## Ba2Bi2O5 (P21/c), missing O atom (VO), 4e (0.31, 0.73, 0.96), under optimal growth conditions for forming this defect
r²SCAN with HSE06 band edges results
remark: further charges may be stable
formation energy for EF in the middle of the band gap: -0.16 eV

## CoY2(10-1) (C2/m), outermost layer Y, subsurface Y and Co
r²SCAN results
surface energy γ: 0.95 J/m2

## Cu2HfSTe2 (C2/m), N at the Te position (NTe), 4i site at (0.07, 0, 0.79)
r²SCAN with HSE06 band edges results
acceptor ionization energy (0/1−): 0.02 eV
Ec − ε(0/1−): 0.38 eV

## Se4Ti3(001) (C2/m), outermost layer a half-occupied layer of Se, subsurface a half-occupied layer of Ti, a half-occupied layer of Se and Ti
r²SCAN results
site-projected magnetic moment of the outermost Ti atoms: 0.92 μB

## Ga3O14SbSi2Sr3 (P321), F at the O position (FO), Wyckoff position 2d (1/3, 2/3, 0.78)
r²SCAN with HSE06 band edges results
N_unpaired (q = +1): 0.00
N_unpaired (q = 0): 1
N_unpaired (q = -1): 0.00

## IrO6ScSr2(001) (C2/m), outermost layer a half-occupied layer of Sc, subsurface O
r²SCAN results
mean in-plane tensile surface stress: -0.3 N/m

## Sc2SeS2 (Immm), interstitial Se, in the growth that favours it most
r²SCAN with HSE06 band edges results
remark: further charges may be stable
formation energy for EF in the middle of the band gap: 0.85 eV

## Ca4Nb2O9 (P21/c), Ca self-interstitial (Ca_i)
r²SCAN with HSE06 band edges results
remark: further charges may be stable
emission linewidth at room temperature for hole capture by the +1 charge state: 0.66 eV